Calculated properties

Crystal & Space group & Case & experimental value & Theory & Remark & Result \\
\hline
In2 Nb1 O8 Ta1 & P2, No. 3 & +1.2% biaxial strain in the (010) plane & - & GGA-PBEsol & - & longest Ta–neighbour distance in the first coordination sphere 2.119 Å; lattice strain perpendicular to the (010) planes -1.230 % \\
tetragonal zircon BiVO$_4$ & - & +2.4% biaxial strain in the (001) plane, other dimensions held & - & GGA-PBEsol & - & CBM effective mass 1.39 m0 \\
F6 Na1 Rh1 & R-3, No. 148 & -0.5% biaxial strain in the (0001) plane & - & GGA-PBEsol & - & density of electronic states g(E) within roughly 0.2 eV on either side of the Fermi level 0.895 states/eV per atom; DOS spin polarization near E$_F$ -100 %; largest single-site spin moment (m$_{max}$) 1.190 Bohr magnetons; average in-plane normal stress (+ tensile, − compressive) -0.050 GPa \\
Br1 I3 K2 Pt1 & Amm2, No. 38 & - & - & PET-OMat-S (machine-learned potential) & - & lowest Γ-point phonon frequency excluding acoustic modes (imaginary reported as negative) 26.32 cm^-1 \\
rock-salt NaF & Fm-3m & +1.6% biaxial strain in the (001) plane, other dimensions held & unstrained NaF (Fm-3m): band gap = 11.5 eV (approximate) & HSE06@PBE & - & computed minimum direct band gap 8.312 eV \\
Ge3 La2 Pd1 Rh2 & Amm2, No. 38 & - & - & PET-MAD-S 1.6 (machine-learned potential) & - & V/N 20.0 Å³ per atom \\
Bi2 Ge1 Sb2 Te7 & P-3m1, No. 164 & - & - & HSE & - & computed bandgap 0.74 eV \\
Ag1 Ga1 Te4 Zn2 & I-42m, No. 121 & - & - & GGA-PBEsol & - & computed bandgap 0.72 eV \\
Pb7 S1 Se5 Te1 & R3m, No. 160 & - & - & TASK & - & computed bandgap 1.35 eV \\
Al1 Fe1 H6 Na1 & P312, No. 149 & -0.75% biaxial strain in the (0001) plane & - & HSE & doubtful & harmonic mean of the directional hole effective masses 7.044 m0 \\
Ca6 F6 O2 S1 & P-31m, No. 162 & - & - & r2SCAN+D3(BJ)-ATM & - & ε(0) 12.7 \\
Ga1 Nb2 & I4/mmm, No. 139 & on the lattice of Nb2Sn & - & r²SCAN & doubtful: differences from other cells or methods may come from unequal k-meshes, smearings or other settings & arithmetic mean of the Voigt and Reuss shear moduli 43.32 GPa; Young's modulus (Voigt–Reuss–Hill average) 113.4 GPa; C$_{11}$ 155.2 GPa; C$_{12}$ 92.72 GPa; C$_{13}$ 60.86 GPa; C$_{33}$ 154.0 GPa \\
Be2 Cd5 S1 Te6 & Cm, No. 8 & - & - & PET-OMat-S+D3(BJ) (machine-learned potential) & - & V/N 29.0 Å³ per atom \\
O6 Pd1 Sr2 Zr1 & P4/mmm, No. 123 & P4/mmm order with 33% unlike pairs & - & r²SCAN & - & V/N 13.4 Å³ per atom \\
Hf4 Mn1 Ta4 Ti7 & P-43m, No. 215 & on the lattice of Hf4Ta4MnRu7 & - & HSE & - & density of electronic states g(E) within roughly 0.4 eV on either side of the Fermi level 1.075 states/eV per atom \\
C4H5IN2O & P-1 & -3% biaxial strain in the (010) plane & - & rVV10 & doubtful & CBM effective mass 1.33 m0 \\
Cd3 S3 Se4 Zn4 & R3m, No. 160 & - & - & GGA-PBEsol & - & enthalpy of formation -0.46 eV atom⁻¹ \\
Gd2 O1 Sc2 & P4/mmm, No. 123 & at 8 GPa & - & PBEsol+SOC & - & net magnetization 2.79 μB/atom \\
SrCd2InGe & I4mm & - & - & BEEF-vdW & - & enthalpy of formation -0.28 eV atom⁻¹ \\
Cs2 I6 In1 Lu1 & P4/mmm, No. 123 & P4/mmm order with 33% unlike pairs & - & r²SCAN & - & theoretical density 4.483 g cm⁻³; nearest-neighbor distance averaged over all atoms 3.230 Å \\
Cd2 Hg2 S2 Se3 Zn1 & Cm, No. 8 & -1% biaxial strain in the (100) plane & - & PET-OMat-S (machine-learned potential) & - & V/N 27.0 Å³ per atom \\
Al3 Ni1 Pt1 Rh1 & P4mm, No. 99 & +2.4% uniaxial strain along [110], other dimensions held & - & GGA-PBEsol & - & density of electronic states g(E) within roughly 0.2 eV on either side of the Fermi level 0.400 states/eV per atom \\
Lu2 O7 Ta1 Y1 & Cmcm, No. 63 & on the lattice of LaLu2TaO7 & - & r²SCAN & - & nearest-neighbor distance averaged over all atoms 2.097 Å; average distance from the Y site to its 8 nearest neighbors 2.503 Å \\
C1 Ga1 Mo1 Ti1 & P-3m1, No. 164 & - & - & GGA-PBEsol & without LO-TO splitting & top zone-centre optical mode 661 cm^-1 \\
Hf3ZrC3N & Amm2 & - & - & RPA@r2SCAN & - & enthalpy of formation -1.29 eV atom⁻¹ \\
Co3 Ga2 In2 & R-3m, No. 166 & - & - & SOGGA & - & density of electronic states g(E) within roughly 0.2 eV on either side of the Fermi level 0.868 states/eV per atom \\
Cd3MnS2Se2 & R-3m & - & - & GGA-PBEsol & - & V/N 20.2 Å³ per atom \\
C1 Hf1 Mo1 N1 & P3m1, No. 156 & on the lattice of NbMoCN & - & r²SCAN & - & nearest-neighbor distance averaged over all atoms 2.189 Å; average distance from the Hf site to its 6 nearest neighbors 2.265 Å \\
O12 Pb1 Sn1 Sr8 & R-3, No. 148 & - & - & GGA-PBEsol & - & V/N 15.5 Å³ per atom \\
VNb5Sn2 & P-4m2 & - & - & GGA-PBEsol & - & density of electronic states g(E) within roughly 0.2 eV on either side of the Fermi level 1.483 states/eV per atom \\
Cu1 Ta9 & Cmmm, No. 65 & at 3 GPa & - & r²SCAN & - & V/N 17.3 Å³ per atom \\
ZrS3 & Cmcm & - & - & HSE06+D3 & - & CBM effective mass 0.69 m0 \\